Crystal  Symmetry  Case  Theory  Remark  Result
PtNiAl2  I4/mmm, No. 139  -  LDA  doubtful: it includes the strain energy of another functional's geometry  formation energy from the elements -0.81 eV/atom
WSeS  Cm, No. 8  -  rev-vdW-DF2  -  volume per atom 19.6 Å3/atom
LaPt5  P6/mmm, No. 191  barium replacing lanthanum (Ba_{La}), dopant: Ba, 16.7%  PBEsol  -  DOS near E_F (about ±0.4 eV) 0.646 states/eV per atom
Rb2Pd3Se4  Fddd, No. 70  -  r2SCAN  -  formation energy from the elements -0.84 eV/atom
Ta2WCN2(010)  Amm2, No. 38  t_film = 9.2 Å  PBEsol  doubtful: it includes the strain energy of another functional's geometry  γ_surf 3.55 J m⁻²
IrPtO4  Cmmm, No. 65  chlorine replacing oxygen (Cl_{O}) (next to 1 Ir and 2 Pt), 1 out of 16  LDA  doubtful: it includes the strain energy of another functional's geometry  substitution energy 3.38 eV
AlNbO4  Cmmm, No. 65  -  MACE-MPA-0 (machine-learned potential)  -  volume per atom 10.7 Å3/atom
BiSbS3  P21/m  sheet, 2 layers  PBEsol+D3(BJ)  -  valence band maximum below the vacuum level 5.86 eV
Ti2CO2  I-4m2, No. 119  -  GLLB-SC  -  direction-averaged hole mass m_h (harmonic mean) 2.505 mₑ
ordered Cd0.5Zn0.5O  P3m1, No. 156  -  MACE-MPA-0 (machine-learned potential)  -  volume per atom 14.6 Å3/atom
Sn2GeSiO8  P-1  -  WC  -  formation energy from the elements -1.92 eV/atom
Y2RhZn  P4/mmm, No. 123  neutral antisite rhodium on the zinc sublattice (Rh_{Zn}), simulation box of 32 atoms  PBE  -  DOS near E_F (about ±0.4 eV) 0.660 states/eV per atom